First-principles data

tetragonal Cd2Li2RbF7 [#139]
functional: DFT-r2SCAN
energy of formation: -2.7 eV per atom